First-principles data

USbBi [P4/nmm]
functional: HISS
magnetic moment: 0.00 μB per atom

orthorhombic CrPO$_4$ (chromium(III) phosphate) [Cmcm], under an applied pressure of 15 GPa
functional: r2SCAN
magnetic moment: 0.50 μB per atom

Ru3Co2Rh3 [Pmm2], at 2.5 GPa
functional: BEEF-vdW
density of states within about 0.2 eV of the Fermi level: 1.310 states/eV per atom
spin polarisation near the Fermi level: 5.68 %
largest spin moment on one atom: 1.510 μB

rhombohedral In$_4$SnSe$_8$ [R3m], +1.5% axial strain in the [1$\bar{1}$00] direction
functional: r2SCAN
energy relative to the unstrained cell: 0.652 meV/atom
uniaxial stress, positive in tension: 0.513 GPa